Within PBEsol+DMFT, Co2 Cu1 In2 (R3m) is found to have a largest persistent d-electron local moment in the paramagnet of 1.185 μ_B, a largest equal-time local magnetic moment of any d shell of 1.682 μ_B and a quasiparticle mass enhancement of 3.106.

Within r2SCAN+rVV10, ordered Ga0.5Al0.5Se (P-6m2) is found to have a m_e* of 0.57 m₀.

Ca2 Cu1 Ni3 Si1 Sn1 (P3m1) (constrained to the Ca2Ni3CuSiGe lattice) was studied in DFT-PBEsol, where its bulk modulus B_0 equals 87 GPa.

CrMoP2 (P-6m2) (P-6m2 order with 6% unlike pairs) was studied in HSEsol, where its computed energy band gap equals 0.00 eV.